diamond cubic elemental silicon, Ga_Si-S_Si associate, charge 0, spin 1/2, about C3v symmetry, nucleus: Si with 4 Si at 2.36 Å, 5.88 Å from the atom with the most spin, mean of 3 alike; hybrid DFT (HSE06) (remark: probably depends on the cell's size; the isotropic part lacks core polarization); principal ²⁹Si hyperfine value (smallest in size): -16.2 MHz; principal ²⁹Si hyperfine value (middle in size): -16.3 MHz; principal ²⁹Si hyperfine value (largest in size): -17.0 MHz
zircon-type hafnium orthosilicate, point defect Sn_Hf, charge +1, spin 1/2, about C1 symmetry, nucleus: Si with 4 O at 1.60 to 1.66 Å, 1.66 Å from the atom with the most spin; hybrid DFT (HSE06) (remark: the isotropic part lacks core polarization); principal ²⁹Si hyperfine value (smallest in size): 19.8 MHz; principal ²⁹Si hyperfine value (middle in size): 22.1 MHz; principal ²⁹Si hyperfine value (largest in size): 22.8 MHz
β-trisilicon tetranitride, Si_N-Si_N associate, charge -1, spin 1/2, on the N site with 3 Si at a mean 1.73 Å and the N site with 3 Si at a mean 1.73 Å, about C1 symmetry, nucleus: Si with 4 N at 1.70 to 1.77 Å, 2.99 Å from the atom with the most spin; hybrid DFT (HSE06) (remark: this charge is never the stable one; the isotropic part lacks core polarization); principal ²⁹Si hyperfine value (smallest in size): -45.5 MHz; principal ²⁹Si hyperfine value (middle in size): -45.6 MHz; principal ²⁹Si hyperfine value (largest in size): -53.9 MHz
4H-carborundum in P6_3mc, No. 186, complex formed by an Al-on-Si substitution and a vanadium-on-Si substitution, 4H polytype, charge -1, spin 1/2, on the hexagonal site of Si and the quasi-cubic site of Si, about Cs symmetry, nucleus: Si with 4 C at 1.85 to 1.90 Å, 3.11 Å from the atom with the most spin, mean of 2 alike; hybrid DFT (HSE06) (remark: the isotropic part lacks core polarization); principal ²⁹Si hyperfine value (smallest in size): -20.8 MHz; principal ²⁹Si hyperfine value (middle in size): -21.2 MHz; principal ²⁹Si hyperfine value (largest in size): -26.0 MHz
α-quartz silicon dioxide in P3_221, No. 154, Ga_Si-Sn_Si associate, charge 0, spin 1/2, about C1 symmetry, nucleus: Si with 4 O at 1.60 to 1.62 Å, 4.68 Å from the atom with the most spin; hybrid DFT (HSE06) (remark: the isotropic part lacks core polarization); principal ²⁹Si hyperfine value (smallest in size): 0.42 MHz; principal ²⁹Si hyperfine value (middle in size): 0.74 MHz; principal ²⁹Si hyperfine value (largest in size): 0.78 MHz
monoclinic HfO2 in P21/c, Si on Hf's site next to Ti on Hf's site, charge -1, spin 1/2, about C1 symmetry, nucleus: Si with 4 O at 1.65 to 1.73 Å and 1 Ti at 2.83 Å, part of the defect, 2.83 Å from the atom with the most spin; hybrid DFT (HSE06) (remark: the isotropic part lacks core polarization); principal ²⁹Si hyperfine value (smallest in size): -5.80 MHz; principal ²⁹Si hyperfine value (middle in size): -6.18 MHz; principal ²⁹Si hyperfine value (largest in size): -7.84 MHz
zinc-blende SiGe in F-43m, No. 216, point defect Zn_Si, an ordered alloy, charge 0, spin 1, about C3v symmetry, nucleus: Si with 4 Ge at 2.39 to 2.41 Å, 4.68 Å from the atom with the most spin, mean of 3 alike; hybrid DFT (HSE06) (remark: probably depends on the cell's size; the isotropic part lacks core polarization); principal ²⁹Si hyperfine value (smallest in size): 0.11 MHz; principal ²⁹Si hyperfine value (middle in size): -0.33 MHz; principal ²⁹Si hyperfine value (largest in size): -3.56 MHz